Calculated properties

When Sn$_2$SbSF$_5$ (Pm, no. 6) is calculated with r2SCAN with independent particles and HSE06's gap, at long wavelengths, the long-wave birefringence by independent particles is 0.268 and the long-wave refractive index by independent particles is 2.00.
When Li2ZnCl4 (Pmn21) is calculated with r2SCAN+rVV10, the lowest optical vibration at Γ is 52 cm⁻¹, the highest vibration at Γ, with the longitudinal shift is 423 cm⁻¹ and the mean frequency of the polar vibrations is 210 cm⁻¹.